Simulation summary

| Formula | Case | Method | Remark | Result |
|---|---|---|---|---|
| a free-standing (-111) film of 5 cation layers cut from monoclinic (P21/c) Hf0.5Zr0.5O2 | Hf and Zr in alternate planes, with 4 × (O added as a peroxide) on each face per 44 Å² cell | one-shot HSE06 on r2SCAN+rVV10 orbitals and geometries | not checked against measurements; the k-mesh can miss a band edge | ionisation energy I measured to the upper of the slab's two vacuum levels 8.36 eV; ionization energy (IE) on the side with the lower vacuum energy 8.31 eV; electron affinity referenced to the higher of the slab's two vacuum levels 3.95 eV; electron affinity (EA) on the lower-vacuum-level side 3.91 eV; theoretical band gap (counting any surface states) 4.41 eV |
| free-standing HfO₂ slab (parent phase: monoclinic P21/c, orientation: (010), cation layers: 3) | bare surfaces | one-shot HSE06 on r2SCAN+rVV10 orbitals and geometries | not checked against measurements; it may have no barrier to the lower form; only metastable; the k-mesh can miss a band edge | ionisation potential averaged over the two faces 8.46 eV; EA (average of both surfaces) 3.38 eV; theoretical band gap (counting any surface states) 5.07 eV |
| freestanding (0001)-oriented film of wurtzite AlN (P63mc, 6 cation layers thick) | 2×2 supercell, 2 Cl⁻ adsorbed on the positive surface and as many H⁺ on the negative surface per 33 Å² cell | r2SCAN+rVV10 | the same calculation in HSE06 missed its lab check; sensitive to the arrangement of H; the k-mesh can miss a band edge | bulk-based ionization potential (IP) of the positive polar face 6.26 eV; depth of the bulk valence band maximum below the vacuum level of the negative polar face 7.35 eV |
| free-standing (0001) film of 4 cation layers cut from layered hexagonal (P63/mmc) ZnO | 3.4 x 3.4 x 4.4 Å reference cell for hkl, uncovered surfaces | one-shot HSE06 on r2SCAN+rVV10 orbitals and geometries | not checked against measurements; the k-mesh can miss a band edge | ionisation potential averaged over the two faces 6.82 eV; EA (average of both surfaces) 3.78 eV; theoretical band gap (counting any surface states) 3.05 eV |
| freestanding (001)-oriented ZrO₂ thin film 8 cation layers thick, cut from the ferroelectric orthorhombic Pca2_1 phase | P ∥ c, F⁻(ads) on the P+ face and substitutional F_O on the P− face, 1 of each per 27 Å² cell | one-shot HSE06 on r2SCAN+rVV10 orbitals and geometries | this method missed its lab check; the k-mesh can miss a band edge | bulk-based ionization potential (IP) of the positive polar face 7.38 eV; depth of the bulk valence band maximum below the vacuum level of the negative polar face 8.30 eV |
| c-CeO₂(100) (fluorite, Fm-3m, free-standing slab, 6 cation layers) | H₂O adsorbed on both faces, 1 per 29 Å² on each | HSE06 on r2SCAN+rVV10 geometries | not checked against measurements; sensitive to the arrangement of H; the k-mesh can miss a band edge | ionisation potential averaged over the two faces 7.33 eV; EA (average of both surfaces) 3.85 eV; theoretical band gap (counting any surface states) 3.48 eV |
| substrate-free TiO₂ film (tetragonal rutile, P42/mnm) with (100) orientation and 5 layers of cations | bare surfaces | r2SCAN+rVV10 | the same calculation in HSE06 missed its lab check; the k-mesh can miss a band edge | IP (bulk VBM, average of both sides) 7.71 eV |
| a free-standing (100) film of 2 cation layers cut from β (C2/m) Ga2O3 | indexed on a 12.2 × 3.0 × 5.8 Å cell, bare | one-shot HSE06 on r2SCAN+rVV10 orbitals and geometries | not checked against measurements; the k-mesh can miss a band edge | ionisation potential averaged over the two faces 8.18 eV; EA (average of both surfaces) 4.20 eV; theoretical band gap (counting any surface states) 3.99 eV |
| substrate-free SnO₂ film (tetragonal rutile, P42/mnm) with (001) orientation and 7 layers of cations | bare surfaces | HSE06 on r2SCAN+rVV10 geometries | this method missed its lab check; the k-mesh can miss a band edge | IP (bulk VBM, average of both sides) 7.44 eV |